Benchmark for weberite-type La3TaO7 (Cmcm)

### Band gap
| source | value | notes |
|---|---|---|
| DD-RSH-CAM with spin-orbit coupling | 6.13 eV | calculated |
| r²SCAN | 3.98 eV | calculated |
| GW (G0W0 from r²SCAN) | 5.39 eV | calculated |
| AM05 | 3.48 eV | calculated |
| SCAN+rVV10 | 3.94 eV | calculated |
| r²SCAN+D3(BJ)+SOC | 3.94 eV | calculated |
| DD-r²SCANH with spin-orbit coupling | 5.82 eV | calculated |
| r²SCAN0+SOC | 6.06 eV | calculated |
| HSE06@PBE | 5.37 eV | calculated |
| GGA-PBEsol | 3.38 eV | calculated |
| evGW0@r²SCAN | 5.73 eV | calculated |
| HSE | 5.03 eV | calculated |
| N12-SX | 5.11 eV | calculated |
| rSCAN | 3.66 eV | calculated |
| experiment | 4.6 eV | orthorhombic weberite |